Computed values

monoclinic ZrO2 (space group P2_1/c), Os_Zr, net spin moment: 1 μB for charge -3, 0 μB for charge -4, metastable defect configuration for charge -3
functional: r2SCAN meta-GGA
remark: one charge is never the lowest (negative U); such values missed their lab check
relaxation energy in charge state -3, from the equilibrium geometry of charge state -4: 0.81 eV
mean number of phonons emitted (Huang–Rhys factor) on relaxing in charge state -3 from the charge -4 geometry: 18
effective vibrational energy ħΩ of the charge -3 state along the -3/-4 configuration coordinate: 36 meV
relaxation energy in charge state -4, from the equilibrium geometry of charge state -3: 0.78 eV
mean number of phonons emitted (Huang–Rhys factor) on relaxing in charge state -4 from the charge -3 geometry: 17
effective vibrational energy ħΩ of the charge -4 state along the -3/-4 configuration coordinate: 37 meV

the gas-phase ligand exchange SiH3N(CH3)2 + Al(N(CH3)2)3 → SiH2(N(CH3)2)2 + AlH(N(CH3)2)2
functional: PBE0-D3(BJ)//ωB97X-D3(BJ)
remark: not checked against measurements; the saddle lies below the separated products; a lower saddle may exist
activation enthalpy at 298 K relative to the separated reactants on the singlet surface: -13.2 kJ/mol

Ge(100)-(2×1) with 0.5 ML OH and 0.5 ML H (one of each on every dimer, OH all on one side of the row), band of the antisymmetric Hf-N stretch of N bonded to two C and Hf (mixed with the rock of CH3 bonded to N; one mode per cell) at the reacting site after the step O-H* + Hf(NMe2)4 → O-Hf(NMe2)3* + HNMe2, slab model with a cell area of 1.3 nm²
functional: rev-vdW-DF2
remark: not checked against measurements; the product may have lower forms
IR intensity per cell with the field normal to the surface: 1.4 km/mol

In2O3 (Ia-3) with Cl on 2.08% of the O sites (9.5×10²⁰ cm⁻³), periodic array of neutral dopants, at the undoped r2SCAN lattice, no spin-orbit coupling
functional: r2SCAN meta-GGA
remark: not checked against measurements
Fermi level relative to the conduction band minimum of the undoped host at the same electron concentration with a jellium background: 1.212 eV

low-density a-InGaZnO4 model with ρ = 4.75 g·cm⁻³, In atom (neighbours O at 2.05, 2.12, 2.13 and 2.42 Å; nearest metal Zn at 2.83 Å; 2.08 Å from the defect) with the most spin in its sphere at an O vacancy (charge +1; the missing O was bonded to 1 In, 1 Ga and 1 Zn; nearest metals Zn at 1.9 Å, In at 2.1 Å, Ga at 2.1 Å, Ga at 3.1 Å and Zn at 3.7 Å)
functional: r2SCAN meta-GGA
remark: a learned potential made the glass; this form is never the stable one in HSE06
s-channel spin population in the atom's projector augmented-wave sphere: 0.150 electrons
on-site p spin magnetisation within the PAW radius: 0.093 electrons
d-projected spin population within the atomic PAW sphere: 0.001 electrons

Sb on In's site beside a vacancy of Se in free-standing monolayer InSe
functional: rev-vdW-DF2
remark: such values missed their lab check
E(0/-1) - E_VBM: 1.29 eV
E_CBM - E(0/-1): 0.17 eV
Fermi-level position of the 0/-1 charge-state transition, with the vacuum level as zero: -4.86 eV
E(-1/-2) - E_VBM: 1.96 eV
E_CBM - E(-1/-2): -0.50 eV
Fermi-level position of the -1/-2 charge-state transition, with the vacuum level as zero: -4.20 eV

SiHBr on Mo(321)
functional: rev-vdW-DF2
remark: some starts fell apart, so it may be short-lived
net charge of the adsorbed species by Bader analysis: -0.66 e
adsorption-induced work function change at a coverage of one adsorbate per 1.11 nm²: -0.01 eV
upper end of the adsorbate's harmonic vibrational spectrum: 1389 1/cm

TiAl3 (space group I4/mmm), interstitial H, most stable site, H next to 1 Ti and 4 Al
functional: r2SCAN meta-GGA
minimum H-Ti distance: 1.79 Å
minimum H-Al distance: 2.00 Å
separation of the hydrogen atom from the closest ideal H-neighboring titanium lattice site: 1.79 Å

NH2/NH-terminated β-Si3N4(10-10) (4.5 and 4.5 nm⁻², respectively), reaction NH2* + aniline → NHPh* + NH3 (surface group's replacement), computational cell spanning 1.32 nm^2
functional: RPBE//r²SCAN+rVV10
remark: not checked against measurements
pre-reaction adsorption energy (negative = energetically favorable): 0.12 eV
overall reaction energy ΔE (isolated reactants → isolated products): 0.52 eV
reaction energy ΔE at the best site sampled, with reactants and products at infinite separation: 0.18 eV
energy of the adsorbed products relative to the separated reactants, prior to desorption: 0.44 eV
desorption energy of the gas-phase product: 0.09 eV

interstitially incorporated Ga in amorphous Ta2N, relaxation started from the biggest holes in the network, averaged over sites
functional: r2SCAN meta-GGA
remark: a learned potential made the glass
net Bader charge on Ga in the relaxed resting position: -0.64 e
atomic volume of Ga at its relaxed site from Bader analysis: 16.3 Å³
μ(Ga) at the equilibrium site: 0.0 μB
shortest Ga–X distance (X = any atom), relaxed geometry: 2.42 Å

organosilicate glass (SiCOH) with one methyl group to three Si (modelled as Si30C10O55H30), one CH4 molecule, at one cell's bottleneck, centred 1.69 Å from the nearest atom of the undisturbed glass, closest contact H to H 1.99 Å, at the transition state
functional: r²SCAN+rVV10
remark: the glass is a bond-switching model; a lower path may be missing
highest harmonic vibrational wavenumber of the guest in the rigid glass: 3200 1/cm
harmonic vibrational frequency of the guest's 2nd highest mode with the glass atoms frozen: 3190 1/cm
harmonic vibrational frequency of the guest's 3rd highest mode with the glass atoms frozen: 3140 1/cm
rigid-host harmonic frequency ω of guest mode 4 (in descending order of frequency): 3030 1/cm
rigid-host harmonic frequency ω of guest mode 5 (in descending order of frequency): 1560 1/cm
rigid-host harmonic frequency ω of guest mode 6 (in descending order of frequency): 1550 1/cm

Hf0.5Zr0.5O2:Ga (6.25 cat%) in the monoclinic P21/c phase with compensating V_O on 1.56% of sites, polar-phase (001) in-plane lattice, ε∥ = 0%, this phase in its lowest-energy epitaxial orientation, single quasirandom Hf15Zr15Ga2O63 supercell
functional: r²SCAN+rVV10
mean qB(Ga): 1.99 e
mean qB(Hf): 2.72 e
mean qB(Zr): 2.68 e
mean qB(O): -1.35 e